Computed values

According to Tersoff (force field), wurtzite ZnO (space group P63mc) has an incompressibility of 146 GPa. Experiment gives it a bulk modulus of 143 GPa (hexagonal, polycrystal, 293 K).
According to DFT-PBEsol, ThInTe (space group P4/nmm) (on the lattice of ThBiTe) has an incompressibility of 55 GPa.
At the SevenNet-0 (machine-learned potential) level, GaLiSSe (space group I212121, no. 24) shows an incompressibility of 35 GPa.
At the DFT-PBEsol level, SeTeZn2 (space group P3m1, no. 156) shows an incompressibility of 56 GPa.
According to PET-OMat-S (machine-learned potential), N8Si5Zr (space group I-4, no. 82) (remark: doubtful: the cell is unstable against strain in DFT) has an incompressibility of 218 GPa.
At the PET-OMat-S (machine-learned potential) level, Al3As5Ga3P (space group P3m1, no. 156) shows an incompressibility of 65 GPa.
According to CHGNet 0.3.0 (machine-learned potential), FPSnZn (space group P4/mmm, no. 123) has an incompressibility of 74 GPa.
At the DFT-PBE level, InLiSeTe (space group P3m1, no. 156) shows an incompressibility of 34 GPa.
At the PET-MAD-S 1.6 (machine-learned potential) level, PbHgTe2 (space group R-3m) shows an incompressibility of 44 GPa.
According to SevenNet-0 (machine-learned potential), Mg2SnSe3 (space group P-3m1) has an incompressibility of 56 GPa.
According to SevenNet-l3i5 (machine-learned potential), MnCu7Bi4 (space group Amm2) (remark: doubtful: it relaxed to a cell whose proportions differ from the given one's by over 8%) has an incompressibility of 78 GPa.
According to EAM (force field), Fe2CoPd3Ni2 (space group Amm2) has an incompressibility of 161 GPa.
At the DFT-PBEsol level, InAl2P2As (space group Imm2) shows an incompressibility of 75 GPa.
At the EAM (force field) level, TiTaMo (space group Imma) shows an incompressibility of 186 GPa.
At the DFT-r2SCAN level, Hg3S2Te (space group P3m1) shows an incompressibility of 49 GPa.
According to vdW-DF-C09, Ba3Al2Pb2 (space group Immm) has an incompressibility of 34 GPa.
At the PET-OMat-S (machine-learned potential) level, AsCo2Cu2Sb (space group P4mm, no. 99) shows an incompressibility of 116 GPa.
At the SevenNet-l3i5 (machine-learned potential) level, BiHf6Sb (space group P-6m2, no. 187) shows an incompressibility of 112 GPa.
According to MACE-MPA-0 (machine-learned potential), Hf3P2S3 (space group P-62m) has an incompressibility of 102 GPa.
According to MACE-MPA-0 (machine-learned potential), Cu2InAlS4 (space group P-3m1) has an incompressibility of 63 GPa.
At the MACE-MPA-0 (machine-learned potential) level, Al4N3P (space group P-43m, no. 215) shows an incompressibility of 153 GPa.
According to DFT-PBE, fcc Pt has an incompressibility of 250 GPa. Experiment gives it a bulk modulus of 278.3 GPa (300 K).
According to PBE+D3(BJ), In2SeTe (space group R3m, no. 160) has an incompressibility of 27 GPa.
According to PET-OMAD-S (machine-learned potential), Zn5S4Se (space group R3m) has an incompressibility of 72 GPa.
At the DFT-PBEsol level, BeO4Se (space group I-4, no. 82) shows an incompressibility of 30 GPa.
At the DFT (LDA) level, Al3As4B (space group P-43m, no. 215) shows an incompressibility of 87 GPa.
At the PET-OMat-S (machine-learned potential) level, As5In7P2 (space group R3m, no. 160) shows an incompressibility of 51 GPa.
According to MACE-MPA-0 (machine-learned potential), BaFe2PSb (space group I4mm, no. 107) has an incompressibility of 95 GPa.
According to MACE-MPA-0 (machine-learned potential), Fe3Zn4 (space group C2/m, no. 12) (remark: doubtful: it relaxed to a cell whose proportions differ from the given one's by over 8%) has an incompressibility of 127 GPa.
At the PBE+D3(BJ) level, Cl6PbTi (space group R3, no. 146) shows an incompressibility of 14 GPa.
At the PET-OMAD-S+D3(BJ) (machine-learned potential) level, WMoS2Se2 (space group Pm) shows an incompressibility of 77 GPa.
According to PET-OMat-S (machine-learned potential), AlCCrHf (space group P63mc, no. 186) has an incompressibility of 142 GPa.